{"formula": "TiSiC2", "sg": "No. 160", "case": "-0.5% [0001] uniaxial strain", "xc": "WC", "theoretical electronic band gap [eV]": 1.24}
{"formula": "NbTaCN", "sg": "P31m", "xc": "DFT-r2SCAN", "phonon-induced electrical resistivity parallel to the basal plane at room temperature [μΩ-cm]": 56.05, "phonon contribution to the c-axis resistivity at room temperature [μΩ-cm]": 71.22, "total EPC strength λ": 0.723, "electron mean free path at room temperature [nm]": 3.852}
{"formula": "potassium azide", "sg": "No. 166", "case": "+2.25% shear deformation between [1-100] and [11-20]", "xc": "DFT-r2SCAN", "⟨dNN⟩ [angstrom]": 1.594, "min. K–1NN distance [angstrom]": 2.850, "d_max from K to its first coordination shell [angstrom]": 2.857}
{"formula": "Ba2LaAgF8", "sg": "No. 139", "xc": "PET-MAD-S 1.6 (machine-learned potential)", "E_f [eV per atom]": -3.78}
{"formula": "ScBa2TaO6", "sg": "Amm2", "xc": "DFT-r2SCAN", "Hill shear modulus [GPa]": 83.78, "aggregate Young's modulus Y (VRH) [GPa]": 208.2, "Poisson's ratio (Hill)": 0.243, "isotropic aggregate VP [km/s]": 5.931, "aggregate shear-wave velocity VS [km/s]": 3.456, "θD from elastic constants [K]": 472.2}
{"formula": "MgHg3SeTe3", "sg": "R3m", "case": "-0.8% biaxial strain in the (0001) plane", "xc": "DFT-PBEsol", "remark": "without LO-TO splitting", "ω_max(Γ) [cm-1]": 257}
{"formula": "CdSiN2", "sg": "No. 122", "xc": "SOGGA", "volume per atom [Å³/atom]": 11.7}
{"formula": "Ir6Cu3Mg2Zn", "sg": "No. 35", "xc": "DFT-r2SCAN", "mass density [g/cm^3]": 14.37, "⟨dNN⟩ [angstrom]": 2.650, "lattice constant a [angstrom]": 3.869, "unit-cell parameter b [angstrom]": 11.59, "lattice constant c [angstrom]": 7.511, "mean Zn–neighbor distance (12 nearest neighbors) [angstrom]": 2.721}